First-principles data

## (100) Sc<sub>4</sub>AsTe<sub>3</sub> surface in I4/mmm, tetragonal, 14.2 Å thin film
r2SCAN+SOC results
E<sub>vac</sub> − E<sub>F</sub>: 3.23 eV

## (100) MgLaRhSi<sub>2</sub> surface in I-4m2, tetragonal, 6.2 Å thin film
r2SCAN results
E<sub>vac</sub> − E<sub>F</sub>: 3.70 eV

## (100) LaRhPdSbAs surface in P4/nmm, tetragonal, 13.4 Å thin film
r2SCAN results
E<sub>vac</sub> − E<sub>F</sub>: 4.15 eV

## (11-20) SrMg<sub>2</sub>Zn<sub>2</sub>In<sub>2</sub> surface in R-3m, rhombohedral, 4.6 Å thin film
PBEsol results
E<sub>vac</sub> − E<sub>F</sub>: 3.76 eV